Computed values

| Formula | Symmetry | Functional | Remark | E<sub>form</sub> [eV per atom] |
|---|---|---|---|---|
| AuCuGaAl intermetallic | F-43m | PBEsol | - | -0.09 |
| Hf<sub>2</sub>SiGe<sub>3</sub> | C2 | PET-OMAD-S (machine-learned potential) | - | -0.55 |
| HfAu<sub>4</sub>Zn intermetallic | F-43m | PET-OMat-S (machine-learned potential) | - | -0.04 |
| barium strontium aluminum oxide BaSrAl<sub>4</sub>O<sub>8</sub> | P-31m | MS2 | doubtful: it includes the strain energy of another functional's geometry | -3.08 |